First-principles data

crystal; space group; case; method; remark; result
Sc2AgGa3; Pmm2; at a pressure of 16 GPa; BLYP; -; density of states within about 0.2 eV of the Fermi level 0.560 states/eV per atom
ordered Mg0.2Hg0.8S0.2Te0.8; I-4m2; +0.75% (001) biaxial strain; r²SCAN+D4; -; "energy relative to the unstrained cell 0.425 meV/atom; mean in-plane stress, positive in tension 0.276 GPa"
FePd2Rh; I-4m2; at 4 GPa; r²SCAN+rVV10; -; volume 13.7 Å³/atom
HfPtNiZn; F-43m; +1% biaxial strain in the (111) plane; hybrid DFT (HSE06); -; "density of states within about 0.2 eV of the Fermi level 0.452 states/eV per atom; mean Fermi velocity 6.487 10⁵ m/s; energy relative to the unstrained cell 2.765 meV/atom; mean in-plane stress, positive in tension 2.740 GPa"
In2Al2N3Sb; Cm; -; DFT (LDA); -; calculated band gap 0.00 eV
CsK2Br3; I4/mmm; -; DFT (r2SCAN); -; "density 3.035 g/cm³; mean distance to the nearest neighbour 3.324 Å; lattice constant a 4.900 Å; lattice constant c 20.54 Å; shortest distance from K to another atom 3.257 Å"
AuGa2AlSb4; C2/m; -; MACE-MPA-0 (machine-learned potential); without LO-TO splitting; highest zone-center phonon frequency 208 cm-1
ordered Ca0.5Ba0.5Se; R-3m; -; MS2; doubtful: it includes the strain energy of another functional's geometry; formation energy -2.13 eV/atom